r2SCAN predicts that SiGe (space group F-43m) doped with 3.7×10²⁰ cm⁻³ Zn occupying 1.56% of the Ge sublattice (ordered alloy, neutral dopants in a periodic supercell, undoped r2SCAN lattice parameters, -43m site symmetry) (remark: not checked against measurements) has an average distance from Zn to its nearest neighbors of 2.354 Å, a shift of Zn away from its nominal lattice site of 0.00 Å and a ⟨d_NN⟩ of the replaced atom in the pure host of 2.402 Å.
r2SCAN gives InSb (space group F-43m) doped with 4.5×10²⁰ cm⁻³ Zn occupying 3.12% of the In sublattice (neutral dopant in a periodic supercell, lattice parameters fixed at undoped r2SCAN+rVV10 values, -43m site symmetry) (remark: not checked against measurements) an average distance from Zn to its nearest neighbors of 2.652 Å, a shift of Zn away from its nominal lattice site of 0.00 Å and a ⟨d_NN⟩ of the replaced atom in the pure host of 2.824 Å.